First-principles data

Within r2SCAN+rVV10, NaCu<sub>2</sub>SbCl<sub>6</sub> (space group R-3) is found to have an absolute value of eQV_zz/h at the copper nucleus of 51.2 MHz, a highest nuclear quadrupole resonance frequency of copper of 25.6 MHz, a Sb-site V<sub>zz</sub> of -1.39 ×10²¹ V/m², a Sb-site field-gradient asymmetry parameter of 0.00, an absolute value of eQV_zz/h at the antimony nucleus of 18.3 MHz and a highest nuclear quadrupole resonance frequency of antimony of 5.48 MHz.
Within r2SCAN meta-GGA, Na4PbCe3S8 (space group No. 166) is found to have a DOS at E<sub>F</sub> of 0.93 per eV per atom.
Y<sub>4</sub>PdS<sub>3</sub> (space group Cmmm) was studied in HSE06 hybrid DFT, where its calculated VBM–CBM gap equals 0.00 eV.
Y<sub>3</sub>Pd<sub>7</sub>P<sub>4</sub> (space group C2/m) was studied in r2SCAN meta-GGA, where its DOS at E<sub>F</sub> equals 0.56 per eV per atom.
Within r2SCAN + spin-orbit coupling, RbNaPH (space group P3m1) is found to have a valence-band spin splitting of 0.00 meV and a spin splitting of the conduction band of 0.00 meV.
Within r2SCAN+rVV10, CsTl<sub>2</sub>Bi<sub>2</sub>Cl<sub>9</sub> (space group P-3m1) is found to have a ΔH<sub>f</sub> of -1.40 eV atom⁻¹.
Zr<sub>3</sub>Cu (space group P4/mmm) was studied in r2SCAN meta-GGA, where its interband imaginary permittivity ε″ at 0.5 eV equals 85, its interband imaginary permittivity ε″ at 0.75 eV equals 65, its interband imaginary permittivity ε″ at 1 eV equals 58, its interband imaginary permittivity ε″ at 1.25 eV equals 44, its interband imaginary permittivity ε″ at 1.5 eV equals 31 and its interband imaginary permittivity ε″ at 2 eV equals 20.
Within r2SCAN meta-GGA, BaNiCuGa (space group R3m) is found to have an unscreened Drude plasma frequency ħω_p of 4.78 eV, a minimum unscreened plasma energy over polarizations of 2.42 eV, a lowest bulk plasmon energy of 10.34 eV, a negative of the ratio of the real to the imaginary part of the permittivity at 633 nm of 0.29, an absorptance averaged over the solar spectrum in the opaque limit of 42 % and a daylight transmission at 10 nm thickness of 38 %.
Within r2SCAN meta-GGA, Hf2Ga (space group P63/mmc) is found to have a nearest-neighbour Hf–Ga distance of 2.76 Å and a closest Hf–Hf contact distance of 2.90 Å.
C<sub>22</sub>H<sub>26</sub>CdCl<sub>2</sub>N<sub>6</sub>O<sub>12</sub> (space group P-1) was studied in r2SCAN+rVV10, where its m<sub>e</sub>* at 8° from a equals 7.7 m0 and its electron effective mass at 3° from the b axis equals 49 m0.
CaSc2SiN4 (space group Cmcm) was studied in HSE06 hybrid DFT, where its calculated VBM–CBM gap equals 2.19 eV.
BiHfSe (space group P3m1) was studied in r2SCAN+rVV10, where its absolute value of eQV_zz/h at the hafnium nucleus equals 646 MHz, its highest nuclear quadrupole resonance frequency of hafnium equals 138 MHz, its Se-site V<sub>zz</sub> equals 3.13 ×10²¹ V/m² and its Se-site field-gradient asymmetry parameter equals 0.00.
Within r2SCAN meta-GGA, KIr4O8 (space group I4/m) is found to have a mean Ir spin moment together with the spin it induces in its surroundings of 0.73 μB.
Nb<sub>4</sub>SbS<sub>8</sub> (space group P6<sub>3</sub>/mmc) was studied in HSE06 hybrid DFT, where its calculated VBM–CBM gap equals 0.00 eV.
Within r2SCAN meta-GGA, Fe<sub>3</sub>Zn (space group Cmmm) is found to have a closest Fe–Fe contact distance of 2.48 Å and a closest Zn–Zn contact distance of 2.50 Å.
Within r2SCAN meta-GGA, NiPd (space group R-3m) is found to have an interband imaginary permittivity ε″ at 3 eV of 9.9 and an interband imaginary permittivity ε″ at 5 eV of 4.8.
potassium tetrachloroplatinate(II) (space group P4/mmm) was studied in r2SCAN+rVV10, where its spin-orbit-corrected cohesive energy E<sub>coh</sub> equals 3.40 eV atom⁻¹.
Within r2SCAN meta-GGA, ScPtAl<sub>2</sub> (space group Cmcm) is found to have a nearest-neighbour Pt–Al distance of 2.52 Å and a nearest-neighbour Sc–Pt distance of 2.74 Å.
Hf<sub>2</sub>NbSb (space group P4/mmm) was studied in r2SCAN meta-GGA, where its G equals 73.5 GPa, its Young modulus equals 186 GPa, its Poisson's ratio ν equals 0.27, its mass density equals 11.5 g/cm³, its modulus of hydrostatic compression equals 134 GPa and its universal anisotropy index A^U equals 0.18.
Ba2Ni2As2N (space group C2/m) was studied in r2SCAN meta-GGA, where its C<sub>44</sub> equals 26.9 GPa, its C<sub>55</sub> equals 29.6 GPa, its C<sub>66</sub> equals 33.2 GPa, its C<sub>15</sub> equals -3.0 GPa, its C<sub>25</sub> equals 9.7 GPa and its C<sub>35</sub> equals -5.2 GPa.
FrRa<sub>2</sub>Zn<sub>2</sub>F<sub>9</sub> (space group R3m) was studied in r2SCAN meta-GGA, where its mean atomic volume equals 16.1 Å³/atom.
Within r2SCAN+rVV10, La<sub>3</sub>GaTe<sub>2</sub> (space group Fddd) is found to have a La 5d partial density of states at the Fermi level per eV per La atom of 0.34, a La 4f partial density of states at the Fermi level per eV per La atom of 0.053, a Ga 4s partial density of states at the Fermi level per eV per Ga atom of 0.001, a Ga 4p partial density of states at the Fermi level per eV per Ga atom of 0.73, a Te 5s partial density of states at the Fermi level per eV per Te atom of 0.002 and a Te 5p partial density of states at the Fermi level per eV per Te atom of 0.056.
Within r2SCAN meta-GGA, SrAu<sub>3</sub>Al<sub>3</sub> (space group P2<sub>1</sub>/m) is found to have a bandwidth of hyperbolic dispersion of 0.00 eV and an avg. Im ε<sub>inter</sub> for λ from 800 to 2500 nm of 39.
Within r2SCAN+rVV10, CsKTlCl3 (space group No. 11) is found to have an electron effective mass of 1.60 m0.